Relaxed structures from a DFT study of these cases:
- H2 adsorbed on AlN(0001), with NH2 on three in four of the top Al atoms and NH3 on the rest, carrying the product of Mo(PhEt)2 → Mo(PhEt)* + PhEt
- the reaction Mo(PhEt)* + H2 → Mo(H2)* + PhEt (with the co-reactant's H-H bond parted) on AlN(0001), with NH2 on three in four of the top Al atoms and NH3 on the rest, carrying the product of Mo(PhEt)2 → Mo(PhEt)* + PhEt
- the reaction Mo(PhEt)* + H2 → MoH(PhEt·H)* on AlN(0001), with NH2 on three in four of the top Al atoms and NH3 on the rest, carrying the product of Mo(PhEt)2 → Mo(PhEt)* + PhEt

They can include metastable forms and reference structures, such as a clean host or a free molecule. Learned potentials proposed many of the starting structures, and made any amorphous part.

A slab (Al48H38MoN60, net moment 4 μB), relaxed in r2SCAN+rVV10 with the first 57 atoms held:
147
Lattice="10.7517 0 0 -5.3759 9.3113 0 0 0 30" pbc="T T F"
H 1.787 0.009 6
H -0.886 1.552 6
H 1.786 3.095 6
H 7.163 3.113 6
H 4.49 4.656 6
H 1.787 6.216 6
H 7.163 6.199 6
H -0.885 7.759 6
H 1.787 9.303 6
N 7.169 0.002 7.022
N 4.48 1.552 7.023
N 9.854 1.552 7.022
N 1.793 3.106 7.022
N 7.169 3.103 7.022
N -0.896 4.656 7.023
N 4.478 4.656 7.022
N -3.583 6.209 7.023
N 1.793 6.206 7.022
N -0.897 7.76 7.023
N 4.48 7.759 7.023
N -3.583 9.31 7.023
Al 3.621 0.063 7.587
Al 0.896 1.552 7.617
Al 6.199 1.552 7.587
Al 3.62 3.041 7.587
Al -1.755 3.167 7.587
Al 0.823 4.656 7.587
Al 6.272 4.656 7.617
Al -1.755 6.144 7.587
Al 3.62 6.271 7.587
Al 0.896 7.76 7.617
Al 6.199 7.759 7.587
Al 3.621 9.248 7.587
N 3.584 0 9.482
N 8.96 0 9.482
N 0.896 1.552 9.482
N 6.272 1.552 9.482
N -1.792 3.104 9.482
N 3.584 3.104 9.482
N 0.896 4.656 9.482
N 6.272 4.656 9.482
N -1.792 6.207 9.482
N 3.584 6.207 9.482
N -4.48 7.759 9.482
N 0.896 7.759 9.482
Al 1.792 0 10.07
Al 7.168 0 10.07
Al -0.896 1.552 10.07
Al 4.48 1.552 10.07
Al 1.792 3.104 10.07
Al 7.168 3.104 10.07
Al -0.896 4.656 10.07
Al 4.48 4.656 10.07
Al -3.584 6.207 10.07
Al 1.792 6.207 10.07
Al -0.896 7.759 10.07
Al 4.48 7.759 10.07
N 1.79 0.004 11.961
N 7.167 -0.001 11.96
N -0.893 1.554 11.957
N 4.481 1.555 11.967
N 1.791 3.103 11.958
N 7.166 3.106 11.959
N -0.895 4.653 11.965
N 4.482 4.654 11.96
N 1.791 6.206 11.96
N 7.164 6.203 11.962
N -0.889 7.759 11.964
N 4.476 7.76 11.969
Al 3.585 0.001 12.546
Al -1.793 6.205 12.549
Al -4.48 7.759 12.549
Al 8.958 0.01 12.558
Al 0.893 1.559 12.568
Al 6.277 1.554 12.563
Al 3.58 3.109 12.562
Al 8.956 3.1 12.563
Al 6.269 4.649 12.573
Al 0.899 4.652 12.566
Al 3.581 6.2 12.56
Al 0.907 7.758 12.567
N 3.587 -0.001 14.441
N 0.897 1.559 14.446
N -1.796 6.208 14.443
N 6.268 7.761 14.446
N 8.96 0.012 14.453
N 6.274 1.552 14.458
N 3.583 3.105 14.457
N 8.958 3.1 14.453
N 0.892 4.649 14.461
N 6.27 4.649 14.456
N 3.586 6.201 14.456
N 0.914 7.757 14.453
Al 1.795 0.002 15.025
Al 4.477 1.548 14.98
Al -0.909 4.657 14.994
Al 7.165 6.209 15.036
Al -0.891 7.756 15.009
Al 4.479 7.765 14.965
Al -0.882 1.558 15.075
Al 1.796 3.096 15.081
Al 7.175 3.109 15.086
Al 4.489 4.651 15.074
Al 1.79 6.201 15.073
Al 1.792 9.307 15.068
N 4.61 1.608 16.939
N -0.81 1.662 16.933
N 1.914 3.028 16.92
N 7.307 3.143 16.92
N 4.559 4.522 16.938
N -0.827 4.661 16.943
N 1.704 6.101 16.923
N -3.595 6.24 16.911
N 4.295 7.729 16.927
N -0.84 7.767 16.876
N -3.555 9.292 16.896
N 1.928 9.278 16.939
H 3.469 8.364 17.11
H 2.061 0.934 17.184
H 5.566 1.334 17.171
H 4.547 2.624 17.162
H -0.851 3.671 17.235
H 0.09 5.065 17.182
H 7.349 5.284 17.222
H 6.211 6.403 17.236
H 3.995 6.785 17.172
H -0.174 7.067 17.202
H -0.436 8.637 17.198
H -4.518 9.234 17.208
H 1.93 5.193 17.312
H 7.41 0.882 17.366
H 0.098 1.573 17.362
H 8.165 2.85 17.365
H 2.768 3.25 17.405
H 5.42 4.738 17.417
H 9.301 1.132 17.506
H 3.805 4.852 17.523
H -1.488 5.188 17.529
H 4.001 1.08 17.584
H 1.163 3.075 17.591
H 6.586 3.205 17.619
H 1.914 6.811 17.607
H 5.041 7.975 17.582
H 1.344 8.73 17.554
Mo -2.55 7.759 18.252
H -1.749 9.183 19.027
H -1.811 6.35 19.083

A slab (Al48H38MoN60, net moment 4 μB), relaxed in r2SCAN+rVV10 with the first 57 atoms held:
147
Lattice="10.7517 0 0 -5.3759 9.3113 0 0 0 30" pbc="T T F"
H 1.787 0.009 6
H -0.886 1.552 6
H 1.786 3.095 6
H 7.163 3.113 6
H 4.49 4.656 6
H 1.787 6.216 6
H 7.163 6.199 6
H -0.885 7.759 6
H 1.787 9.303 6
N 7.169 0.002 7.022
N 4.48 1.552 7.023
N 9.854 1.552 7.022
N 1.793 3.106 7.022
N 7.169 3.103 7.022
N -0.896 4.656 7.023
N 4.478 4.656 7.022
N -3.583 6.209 7.023
N 1.793 6.206 7.022
N -0.897 7.76 7.023
N 4.48 7.759 7.023
N -3.583 9.31 7.023
Al 3.621 0.063 7.587
Al 0.896 1.552 7.617
Al 6.199 1.552 7.587
Al 3.62 3.04 7.587
Al -1.755 3.167 7.587
Al 0.823 4.656 7.587
Al 6.272 4.656 7.617
Al -1.755 6.144 7.587
Al 3.62 6.271 7.587
Al 0.896 7.76 7.617
Al 6.199 7.759 7.587
Al 3.621 9.248 7.587
N 3.584 0 9.482
N 8.96 0 9.482
N 0.896 1.552 9.482
N 6.272 1.552 9.482
N -1.792 3.104 9.482
N 3.584 3.104 9.482
N 0.896 4.656 9.482
N 6.272 4.656 9.482
N -1.792 6.208 9.482
N 3.584 6.208 9.482
N -4.48 7.759 9.482
N 0.896 7.759 9.482
Al 1.792 0 10.07
Al 7.168 0 10.07
Al -0.896 1.552 10.07
Al 4.48 1.552 10.07
Al 1.792 3.104 10.07
Al 7.168 3.104 10.07
Al -0.896 4.656 10.07
Al 4.48 4.656 10.07
Al -3.584 6.208 10.07
Al 1.792 6.208 10.07
Al -0.896 7.759 10.07
Al 4.48 7.759 10.07
N 1.79 0.003 11.963
N -0.896 1.552 11.955
N 4.482 1.555 11.967
N 1.793 3.104 11.955
N 7.165 3.105 11.958
N -0.895 4.654 11.967
N 4.481 4.657 11.961
N 1.792 6.21 11.964
N 7.165 6.202 11.961
N -0.887 7.758 11.962
N 4.475 7.76 11.968
N 1.792 9.309 11.963
Al 6.269 7.756 12.545
Al -1.787 9.31 12.544
Al 8.958 0.007 12.564
Al 0.891 1.563 12.558
Al 6.278 1.553 12.564
Al 3.581 3.109 12.56
Al 8.955 3.098 12.557
Al 6.268 4.649 12.572
Al 0.902 4.654 12.56
Al -1.792 6.209 12.55
Al 3.582 6.202 12.567
Al 0.904 7.759 12.576
N 0.892 1.566 14.433
N 8.957 3.098 14.447
N -1.793 6.211 14.446
N 6.268 7.757 14.44
N -1.785 9.308 14.439
N 8.963 0.009 14.463
N 6.274 1.55 14.46
N 3.583 3.104 14.456
N 6.268 4.648 14.454
N 0.896 4.651 14.454
N 3.586 6.205 14.467
N 0.907 7.758 14.467
Al 1.791 0.005 14.984
Al 4.476 1.547 14.978
Al -0.904 4.654 14.967
Al 7.165 6.208 15.033
Al -0.895 7.758 15.043
Al 4.486 7.765 14.99
Al -0.883 1.559 15.073
Al 1.796 3.098 15.073
Al 7.173 3.109 15.081
Al 4.488 4.649 15.076
Al 1.787 6.203 15.077
Al 1.794 9.308 15.077
N 1.782 0.014 16.844
N 4.601 1.603 16.937
N -0.827 1.673 16.935
N 1.908 3.033 16.914
N 7.315 3.171 16.917
N 4.556 4.511 16.941
N -0.835 4.653 16.919
N 1.674 6.101 16.929
N 7.164 6.211 16.908
N -0.887 7.764 16.921
N 1.913 9.271 16.946
N 4.344 7.714 16.959
H 2.037 0.965 17.133
H -4.56 9.279 17.146
H 5.548 1.3 17.17
H 4.559 2.622 17.158
H -0.857 3.665 17.219
H 0.057 5.097 17.187
H 7.342 5.237 17.182
H 4.025 6.768 17.175
H -0.212 7.069 17.24
H 3.53 8.342 17.162
H 8.156 2.808 17.344
H 1.93 5.196 17.309
H 6.229 6.372 17.261
H -0.497 8.631 17.266
H 7.403 0.855 17.408
H 0.077 1.604 17.377
H 2.767 3.237 17.397
H 5.412 4.734 17.424
H -1.57 5.157 17.414
H 9.301 1.102 17.49
H 3.798 4.834 17.526
H 1.326 8.701 17.537
H 3.973 1.094 17.583
H 1.161 3.093 17.588
H 6.579 3.17 17.604
H 1.94 6.815 17.589
H 5.094 7.908 17.649
Mo -2.729 7.859 18.233
H -4.396 7.861 18.976
H -1.926 9.288 18.997
